compound & system & functional & remark & infrared intensity per cell for polarization perpendicular to the surface [km/mol] \\
\hline
otherwise H-covered Si(110) & band of the bend of SiH bonded to three Si (the lower in wavenumber of 2 such; 2 modes per cell) at the reacting site after the step Ge2H6(g) → GeH3* + GeH3* (at two bonded surface atoms (bare Ge and bare Ge)), 1.3 nm² cell & PBEsol & not checked against measurements; the product may have lower forms & 0.7 \\
α-cristobalite SiO2(101) with 4.9 single silanols per nm² & band of the Si-O stretch of O bonded to Hf and Si (mixed with the Hf-O stretch of O bonded to Hf and Si; one mode per cell) at the reacting site after the step O-HfCl3* + MeOH → O-HfCl2(OMe)* + HCl (earlier: HfCl4 binds at O-H and loses Cl as HCl), 1.6 nm² cell & PBEsol & not checked against measurements; the product may have lower forms & 45 \\